crystal	space group	theory	result
BiCd4O(BO3)3	Cm	HSE06	calculated min. direct gap 4.20 eV; calculated fundamental gap including spin–orbit effects 3.35 eV; calculated direct band gap with SOC 3.88 eV
orthorhombic KCeF5	Immm, No. 71	HSE06	calculated min. direct gap 5.42 eV; calculated fundamental gap including spin–orbit effects 5.20 eV; calculated direct band gap with SOC 5.24 eV
trigonal CaAg6Cl8	P-3, No. 147	r²SCAN+rVV10	calculated min. direct gap 2.45 eV
orthorhombic SrCrSn2F8	Pmmm, No. 47	HSE06	calculated min. direct gap 3.65 eV; calculated fundamental gap including spin–orbit effects 3.64 eV